Re at the Σ11 (113)[1-10] symmetric tilt grain boundary in fcc Cu (one solute atom per 0.85 nm²) was studied in DFT (PBEsol) (remark: only its sign in r2SCAN was checked against measurements), where its Rice-Wang change in work of separation per solute atom, solute at its most stable site on either fracture surface (negative if embrittling) equals -0.03 eV.
interfacial Hf in the Cu(111)/Al2O3(0001) coincidence interface (alpha polymorph of Al2O3, Al-terminated) (areal solute density 1/0.72 nm⁻², commensurate 13:4 surface cells, θ = 13.9°, ε(Al2O3) = -4.2%, -4.2%) was studied in DFT (PBEsol) (remark: the same calculation in r2SCAN missed its lab check; an idealized interface, with no sites tried inside the Al2O3; the cell's two interfaces act on each other across the thin layer; the fracture surfaces are metastable), where its Rice-Wang change in work of separation per solute atom, solute on the Cu fracture surface (negative if embrittling) equals 1.31 eV.
Zn segregated to the coincidence interface between Mo(110) and TiN(001) (areal solute density 1/0.84 nm⁻², commensurate 12:10 surface cells, θ = 26.2°, ε(TiN) = -1.9%, -4.1%) was studied in DFT (PBEsol) (remark: the same calculation in r2SCAN missed its lab check; an idealized interface, with no sites tried inside the TiN; the fracture surfaces are metastable), where its Rice-Wang change in work of separation per solute atom, solute on the Mo fracture surface (negative if embrittling) equals -1.57 eV.
Within DFT (PBEsol), V solute at the (11-21)[1-100] symmetrical tilt grain boundary in hcp Ru (solute concentration at the boundary of 1 atom/0.84 nm²) (remark: only its sign in r2SCAN was checked against measurements) is found to have a Rice-Wang change in work of separation per solute atom, solute at its most stable site on either fracture surface (negative if embrittling) of -0.05 eV.
Mn at the coincidence interface of Cu(111) with Ta-terminated rock-salt TaN(111) (one solute atom per 0.72 nm², matched at 13:9 surface cells, rotated by 13.9°, TaN strained by -2.3% and -2.3%) was studied in DFT (PBEsol) (remark: the same calculation in r2SCAN missed its lab check; an idealized interface, with no sites tried inside the TaN; the partner has distorted; the conductor would break within itself first), where its Rice-Wang change in work of separation per solute atom, solute on the Cu fracture surface (negative if embrittling) equals 0.14 eV.
substitutional Si on an Al site at the metastable Al-terminated θ-CuAl2(001)/Ta-terminated WC-type TaN(0001) coincidence interface (areal solute density 1/1.08 nm⁻², commensurate 3:15 surface cells, θ = 15°, ε(TaN) = 0.1%, -3.7%) was studied in r2SCAN meta-GGA (remark: this method missed its lab check; an idealized interface, with no sites tried inside the TaN; the clean interface may be only metastable; the fracture surfaces are metastable; the host has moments that may be an artifact; the conductor would break within itself first), where its Rice-Wang embrittlement energy per solute atom, signed negative for embrittlers and positive for cohesion enhancers, solute ending up on the CuAl2 fracture surface equals -0.38 eV and its change in Griffith work of interfacial separation due to the solute, per unit area, solute on the CuAl2 free surface after cleavage equals -0.06 J m⁻².
Within RPBE, F interstitial at the coincidence-site-lattice interface between tetragonal MoSi2(110) and N-terminated TiN(111) (areal solute density 1/0.71 nm⁻², commensurate 4:9 surface cells, θ = 0.1°, ε(TiN) = 0.9%, 0.6%) (remark: the same calculation in r2SCAN missed its lab check; an idealized interface, with no sites tried inside the TiN; the fracture surfaces are metastable) is found to have a Rice-Wang embrittlement energy per solute atom, signed negative for embrittlers and positive for cohesion enhancers, solute ending up on the MoSi2 fracture surface of -2.29 eV.
Within RPBE, interfacial Ni in the Ir(111)/Ta-TaN(0001) coincidence interface (Ta-terminated TaN, WC structure type) (areal solute density 1/1.02 nm⁻², commensurate 16:13 surface cells, θ = 13.9°, ε(TaN) = 2.7%, 2.7%) (remark: the same calculation in r2SCAN missed its lab check; an idealized interface, with no sites tried inside the TaN; the conductor would break within itself first) is found to have a Rice-Wang embrittlement energy per solute atom, signed negative for embrittlers and positive for cohesion enhancers, solute ending up on the TaN fracture surface of -0.40 eV.
S substituting for Ti at the coincidence interface of C54 TiSi2(001) with N-terminated TiN(111) (one solute atom per 1.38 nm², matched at 7:19 surface cells, rotated by 4.2°, TiN strained by -3.1% and -3.6%, with a the shortest axis and c the longest) was studied in DFT (PBEsol) (remark: the same calculation in r2SCAN missed its lab check; an idealized interface, with no sites tried inside the TiN; may depend strongly on the coverage; the conductor would break within itself first; the fracture surfaces are metastable), where its Rice-Wang embrittlement energy per solute atom, signed negative for embrittlers and positive for cohesion enhancers, solute ending up on the TiSi2 fracture surface equals -3.71 eV.
La impurity at the coincidence-matched Cu(111)/Ta(110) (bcc) heterointerface (0.78 nm² of interface per solute atom, supercell with 14:10 surface cells, rotation angle 10.2°, in-plane strains in Ta of 3.1% and -2.7%) was studied in r2SCAN meta-GGA (remark: this method missed its lab check; an idealized interface, with no sites tried inside the Ta; the conductor would break within itself first), where its Rice-Wang change in work of separation per solute atom, solute on the Ta fracture surface (negative if embrittling) equals -2.30 eV and its change in the Griffith work of interfacial separation due to the solute (solute on the Ta fracture surface) equals -0.48 J m⁻².
tantalum segregated at the Rh(111)∥N-terminated wz-AlN(000-1) coincidence interface (areal solute density 1/0.75 nm⁻², commensurate 4:3 surface cells, θ = 30°, ε(AlN) = -0.1%, -0.1%) was studied in DFT (PBEsol) (remark: the same calculation in r2SCAN missed its lab check; an idealized interface, with no sites tried inside the AlN; includes a transfer of charge that parted faces wouldn't have), where its Rice-Wang embrittlement energy per solute atom, signed negative for embrittlers and positive for cohesion enhancers, solute ending up on the AlN fracture surface equals -1.72 eV.
Within DFT (PBEsol), interfacial Ag in the Rh(111)/Ta-TaN(0001) coincidence interface (Ta-terminated TaN, WC structure type) (areal solute density 1/1.00 nm⁻², commensurate 16:13 surface cells, θ = 13.9°, ε(TaN) = 1.5%, 1.5%) (remark: the same calculation in r2SCAN missed its lab check; an idealized interface, with no sites tried inside the TaN; the conductor would break within itself first) is found to have a Rice-Wang embrittlement energy per solute atom, signed negative for embrittlers and positive for cohesion enhancers, solute ending up on the TaN fracture surface of -1.12 eV.
Within DFT (PBEsol), the Σ5 (310)[001] symmetric tilt CSL boundary in L1₂ Al3Sc with Sc substituted by Mg (solute concentration at the boundary of 1 atom/1.06 nm²) (remark: not checked against measurements) is found to have a Rice-Wang change in work of separation per solute atom, solute at its most stable site on either fracture surface (negative if embrittling) of -0.48 eV.
Au at the Σ3 (112)[1-10] symmetric tilt grain boundary in bcc Mo (one solute atom per 0.73 nm²) was studied in DFT (PBEsol) (remark: only its sign in r2SCAN was checked against measurements), where its Rice-Wang change in work of separation per solute atom, solute at its most stable site on either fracture surface (negative if embrittling) equals -1.43 eV.
Within DFT (PBEsol), Si-site C at the commensurate MoSi2(110)/TaN(0001) heterointerface, with tetragonal MoSi2 and Ta-terminated TaN of WC type (areal solute density 1/0.71 nm⁻², commensurate 4:9 surface cells, θ = 0.1°, ε(TaN) = 2.8%, 2.5%) (remark: the same calculation in r2SCAN missed its lab check; an idealized interface, with no sites tried inside the TaN; the conductor would break within itself first) is found to have a Rice-Wang embrittlement energy per solute atom, signed negative for embrittlers and positive for cohesion enhancers, solute ending up on the TaN fracture surface of -0.37 eV.
interstitial O at the coincidence interface of tetragonal MoSi2(110) with β-Si3N4(0001) (areal solute density 1/0.53 nm⁻², commensurate 3:1 surface cells, θ = 29.9°, ε(Si3N4) = 3.1%, 2.8%) was studied in r2SCAN meta-GGA (remark: this method missed its lab check; an idealized interface, with no sites tried inside the Si3N4; the fracture surfaces are metastable; holds only for this coverage, as the guest rebuilds the face; includes a transfer of charge that parted faces wouldn't have), where its Rice-Wang embrittlement energy per solute atom, signed negative for embrittlers and positive for cohesion enhancers, solute ending up on the Si3N4 fracture surface equals 1.74 eV and its change in Griffith work of interfacial separation due to the solute, per unit area, solute on the Si3N4 free surface after cleavage equals 0.53 J m⁻².
Co substituting for Ni at the coincidence interface of NiAl(110) with Ta-terminated WC-type TaN(0001) (one solute atom per 1.51 nm², matched at 13:20 surface cells, rotated by 16.1°, TaN strained by 1.5% and -0.6%) was studied in DFT (PBEsol) (remark: the same calculation in r2SCAN missed its lab check; an idealized interface, with no sites tried inside the TaN; the conductor would break within itself first), where its Rice-Wang embrittlement energy per solute atom, signed negative for embrittlers and positive for cohesion enhancers, solute ending up on the NiAl fracture surface equals 0.02 eV.
Within RPBE, Br solute at the CSL-matched Cu(111)‖Ru(0001) interface (0.72 nm² of interface per solute atom, supercell with 13:12 surface cells, rotation angle 16.1°, in-plane strains in Ru of -2.7% and -2.7%) (remark: the same calculation in r2SCAN missed its lab check; an idealized interface, with no sites tried inside the Ru; the conductor would break within itself first) is found to have a Rice-Wang change in work of separation per solute atom, solute on the Ru fracture surface (negative if embrittling) of -3.67 eV.
Within RPBE, substitutional Cu on the Al site at the NiAl(110)/Ru(0001) coincidence interface (0.93 nm² of interface per solute atom, supercell with 8:15 surface cells, rotation angle 30°, in-plane strains in Ru of -0.2% and -2.2%) (remark: the same calculation in r2SCAN missed its lab check; an idealized interface, with no sites tried inside the Ru; the conductor would break within itself first) is found to have a Rice-Wang embrittlement energy per solute atom, signed negative for embrittlers and positive for cohesion enhancers, solute ending up on the NiAl fracture surface of 0.21 eV.
Zn segregated to the coincidence interface between Ru(0001) and TiN(001) (areal solute density 1/1.01 nm⁻², commensurate 16:11 surface cells, θ = 4.3°, ε(TiN) = 3.1%, -0.2%) was studied in DFT (PBEsol) (remark: the same calculation in r2SCAN missed its lab check; an idealized interface, with no sites tried inside the TiN), where its Rice-Wang change in work of separation per solute atom, solute on the Ru fracture surface (negative if embrittling) equals -0.17 eV.
Within r2SCAN meta-GGA, Hf segregant at the Ti-terminated Rh(111)/TiN(111) coincidence interface (areal solute density 1/1.00 nm⁻², commensurate 16:13 surface cells, θ = 13.9°, ε(TiN) = -0.4%, -0.4%) (remark: this method missed its lab check; an idealized interface, with no sites tried inside the TiN; the conductor would break within itself first) is found to have a Rice-Wang change in work of separation per solute atom, solute on the Rh fracture surface (negative if embrittling) of -0.37 eV and a change in the Griffith work of interfacial separation due to the solute (solute on the Rh fracture surface) of -0.06 J m⁻².
Within r2SCAN meta-GGA, palladium at the coincidence-lattice interface of molybdenum (110) with the (0001) face of β-phase Si3N4 (areal solute density 1/1.05 nm⁻², commensurate 15:2 surface cells, θ = 19.5°, ε(Si3N4) = 3.6%, 1.5%) (remark: this method missed its lab check; an idealized interface, with no sites tried inside the Si3N4; the fracture surfaces are metastable) is found to have a Rice-Wang change in work of separation per solute atom, solute on the Mo fracture surface (negative if embrittling) of 0.42 eV and a change in the Griffith work of interfacial separation due to the solute (solute on the Mo fracture surface) of 0.06 J m⁻².
Within DFT (PBEsol), Ru at the coincidence-site interface formed by Mo(110) and 3C-SiC(111) with Si termination (areal solute density 1/0.84 nm⁻², commensurate 6:5 surface cells, θ = 19.5°, ε(SiC) = 2.3%, 0.2%) (remark: the same calculation in r2SCAN missed its lab check; an idealized interface, with no sites tried inside the SiC; includes a transfer of charge that parted faces wouldn't have) is found to have a Rice-Wang embrittlement energy per solute atom, signed negative for embrittlers and positive for cohesion enhancers, solute ending up on the SiC fracture surface of 0.31 eV.
Within RPBE, B substituting for Si at the metastable form of the coincidence interface of Si-terminated NiSi2(111) with N-terminated TiN(111) (areal solute density 1/0.88 nm⁻², commensurate 7:12 surface cells, θ = 10.9°, ε(TiN) = -2.8%, -2.8%) (remark: the same calculation in r2SCAN missed its lab check; an idealized interface, with no sites tried inside the TiN; the clean interface may be only metastable; the fracture surfaces are metastable; the conductor would break within itself first) is found to have a Rice-Wang embrittlement energy per solute atom, signed negative for embrittlers and positive for cohesion enhancers, solute ending up on the TiN fracture surface of -1.05 eV.